Simulation summary

Task: estimate the r2SCAN+rVV10//rev-vdW-DF2 result for CH$_3$CH$_2$I* → CH$_2$CH$_2$I* + H* on acac-precovered Ir(111) (3.1 acac/nm²) (1.61 nm² cell, acac: acetylacetonate) (remark: the same calculation in rev-vdW-DF2 missed its lab check on clean surfaces' barriers; the layer has a lower arrangement that the search missed; the barrier may be too high, as the path starts above the reactants' lowest state; the layer rearranges into a higher form than its reference, and a lower one may exist; the search may have missed a lower arrangement of the layer).
Answer: reaction barrier measured from the adsorbed reactant 1.22 eV and E$_{TS}$ relative to the gas-phase reactant 0.80 eV

Q: What does RPBE//rev-vdW-DF2 give for AlBrI$_3$* → AlI$_3$* + Br* on D0₂₃-ZrAl$_3$(110), Al-terminated (remark: only an estimate, as no saddle converged; further bonds break past the saddle)?
A: The reaction barrier measured from the adsorbed reactant is 0.66 eV.